Computed values

We ran optB88-vdW on TiGeO4 (I-4m2) and found that its mixing energy relative to TiO2 and GeO2 in the I41/amd structure is 12.77 meV per atom.

We ran LAK on Ti3GeO8 (C222, No. 21) (remark: doubtful: it includes the strain energy of another functional's geometry) and found that its mixing energy relative to TiO2 and GeO2 in the I41/amd structure is 7.274 meV per atom.